Simulation summary

- monoclinic Mg$_{3}$CaH$_{4}$N$_{4}$ (P2, monoclinic): SOGGA elastic Debye temperature θ$_{D}$ 526.7 K